DFT results

- uncovered (0001) face of cobalt, surface Co atom (bonded to 9 Co, and to Cl and W of the adsorbate; 0.1 Å above the adsorbate-free surface's top heavy atom; one of 2 alike) beside reacted WOCl4 (split into Cl3OW (on Co) and Cl (on Co)), at a coverage of 1.19/nm²: r2SCAN on r2SCAN+rVV10 geometries (remark: other products may be lower) atoms-in-molecules (AIM) charge on Co in the ground state 0.15 e, Bader charge on Co in the core-hole state, including the charge of the hole 0.02 e, site-resolved Co spin moment in the electronic ground state 1.86 Bohr magnetons, m_spin at the Co site (core hole present) 0.52 Bohr magnetons